Simulation summary

PBEsol predicts that a Ti vacancy in a stack of monoclinic HfO2(010) between TiN(001) electrodes with 3.7 more O per nm² (in the electrode's outer plane at interface 1, at a site bonded to 5 N + 1 O, 9.4×10¹³ per cm²) (remark: one site in one model; not checked against measurements) has a formation energy at the electrode's Fermi level (against hcp Ti) of 5.01 eV.
ωB97M-V/SMD//B3LYP-D4 with no outer waters gives the aqueous equilibrium [Bi(H2O)8]³⁺ + C2H4O7P2⁴⁻ ⇌ [Bi(C2H5O7P2)(OH)(H2O)4]⁻ + 3 H2O (ligand, in any protonation state: 1-hydroxyethane-1,1-diphosphonate) (remark: this method missed its lab check; the method's mean absolute error on like measurements is 8.1 log units) a common logarithm of the equilibrium binding constant at 25 °C of 44.8 and a standard Gibbs free energy change for the reaction at 25 °C of -255.5 kJ mol⁻¹.
HSE06 gives Y2Rh3Ge (R-3m) (remark: not checked against measurements) a combined area of the spin-up and spin-down Fermi surfaces of 22.1 Å⁻², a ⟨v$_{F}$⟩ of 6.02 ×10⁵ m/s and a density of states at the Fermi level of 0.436 states/(eV atom).
r2SCAN+rVV10 predicts that the reaction Al(CH3)3(g) → Al(CH3)2* + CH3* (dissociative adsorption; Al(CH3)2 goes to the Ga atom and CH3 to the As atom) at two top atoms that surface each other across a trough (bare Ga and bare As) on unpassivated clean GaAs(110) surface (1.35 nm² surface cell) has a ZPE contribution to the surface reaction barrier E$_{a}$, referenced to the adsorbed reactant of -0.03 eV, a zero-point energy correction to the transition-state energy relative to the separated reactants of 0.01 eV, a ZPE shift of the initial-state adsorption energy (before reaction) of 0.04 eV and a change in the product's energy relative to the separated reactants on including ZPE of 0.05 eV.